Simulation summary

| crystal | case | theory | remark | result |
|---|---|---|---|---|
| complex of one oxygen vacancy and added NH near the boundary between an amorphous SiO2 film and the underlying amorphous InGaZnO4 (atomistic model 2) | in the amorphous InGaZnO4, 1.3 Å away from interface 2 | DFT-r2SCAN | one site in one model; a lower structure may be missing; not checked against measurements | passivation reaction energy (negative if exothermic) exchanging atoms with N2 molecules and H2 molecules (Fermi level at mid-gap of amorphous InGaZnO4) 1.36 eV; passivation reaction energy (negative if exothermic) from NH3, releasing H2 (Fermi level at mid-gap of amorphous InGaZnO4) 2.35 eV |
| Si dangling bond (backed by two Si and one O) with added NH2 near the interface of HfO2 on Si(001) | 0.5 Å deep in Si, interface 1, top HfO2/Si(001) interface | DFT-r2SCAN | one site in one model; the site was built around H, so may be tight; a lower structure may be missing; not checked against measurements | passivation reaction energy (negative if exothermic) exchanging atoms with N2 molecules and H2 molecules (Fermi level at mid-gap of Si) -2.57 eV; passivation reaction energy (negative if exothermic) from NH3, releasing 1/2 H2 (Fermi level at mid-gap of Si) -1.58 eV |
| O vacancy decorated with NH near the interface of amorphous HfO2 on amorphous InGa3Zn2O8 | in the amorphous HfO2, 0.2 Å away from interface 1 | DFT-r2SCAN | one site in one model; includes a wider rearrangement of the stack; a lower structure may be missing; the passivant doesn't stay bonded at the defect; not checked against measurements | passivation reaction energy (negative if exothermic) exchanging atoms with N2 molecules and H2 molecules (Fermi level at mid-gap of amorphous InGa3Zn2O8) -0.74 eV; passivation reaction energy (negative if exothermic) from NH3, releasing H2 (Fermi level at mid-gap of amorphous InGa3Zn2O8) 0.25 eV |
| an O vacancy with added NH near the interface of HfO2/SiO2 on Si0.75Ge0.25(001) strained to Si | 0.1 Å into the amorphous SiO2 from interface 1, the upper (001) face of Si0.75Ge0.25 against SiO2 | DFT-r2SCAN | one site in one model; not checked against measurements | passivation reaction energy (negative if exothermic) exchanging atoms with N2 molecules and H2 molecules (Fermi level at mid-gap of Si0.75Ge0.25) -1.97 eV; passivation reaction energy (negative if exothermic) from NH3, releasing H2 (Fermi level at mid-gap of Si0.75Ge0.25) -0.98 eV |
| Si dangling bond (backed by three O) with added NH2 near the interface of SiO2 on the polar faces of 4H-SiC | 4.6 Å from interface 1 on the amorphous SiO2 side, Si-face (0001) 4H-SiC/SiO2 interface | DFT-HSE06 | one site in one model; the site was built around H, so may be tight; a lower structure may be missing; not checked against measurements | passivation reaction energy (negative if exothermic) exchanging atoms with N2 molecules and H2 molecules (Fermi level at mid-gap of 4H-SiC) -2.88 eV; passivation reaction energy (negative if exothermic) from NH3, releasing 1/2 H2 (Fermi level at mid-gap of 4H-SiC) -1.77 eV |